Computed values

Task: estimate the r2SCAN+SOC result for Ga substituting for Sn (site 2 of 8) in Sn8Ge3Si5 (space group Pm) (1 in 16).
Answer: DOS near EF (about ±0.4 eV) 0.112 states/eV per atom

Q: What does MACE-MPA-0 (machine-learned potential) give for LaScNi2Sn2 (space group P-3m1)?
A: The E_f is -0.68 eV/atom.

Task: estimate the PBEsol result for a (11-20)-oriented surface of C40 tantalum digermanide (t_film = 6.6 Å).
Answer: calculated energy band gap 0.00 eV
In the lab, bulk TaGe2 (C40, P6222) shows a band gap of 0 eV (a metal, no gap).

Q: What does HSE06 give for ZrTl2Ga (space group Fmmm)?
A: The V/N is 21.7 Å³ per atom.